Computed values

Bi₂FeGaO₆ in Cm
functional: r2SCAN+U
remark: has imaginary modes
most imaginary phonon frequency: -41 cm-1
highest phonon frequency: 708 cm-1
highest longitudinal phonon frequency at gamma: 689 cm-1

BaScF₅ in C2/c
functional: r²SCAN
remark: has imaginary modes
most imaginary phonon frequency: -134 cm-1
highest phonon frequency: 591 cm-1
highest longitudinal phonon frequency at gamma: 591 cm-1

SrCa₂RhO₅ in Immm
functional: r²SCAN
remark: has imaginary modes
most imaginary phonon frequency: -106 cm-1

Ni2Ge in P63/mmc
functional: r²SCAN
remark: has imaginary modes
most imaginary phonon frequency: -39 cm-1
highest phonon frequency: 312 cm-1

HfSnMoO6 in P42nm
functional: r²SCAN
remark: has imaginary modes
most imaginary phonon frequency: -430 cm-1
highest phonon frequency: 770 cm-1

monoclinic Ag₃VO₄
functional: r²SCAN
remark: has imaginary modes
most imaginary phonon frequency: -17 cm-1
highest phonon frequency: 827 cm-1
highest longitudinal phonon frequency at gamma: 827 cm-1

Y₄MnS₇ in Cm
functional: r²SCAN
remark: has imaginary modes
most imaginary phonon frequency: -11 cm-1
highest phonon frequency: 344 cm-1
highest longitudinal phonon frequency at gamma: 341 cm-1

SrAg₂BiF₈ in P-1
functional: r²SCAN
remark: has imaginary modes
most imaginary phonon frequency: -56 cm-1